Calculated properties

[r2SCAN+rVV10] C4H6S4 [P2_1/c]: computed direct band gap = 1.141 eV
[HSE] Lu2Nb2O9Si [C2/m]: computed direct band gap = 1.259 eV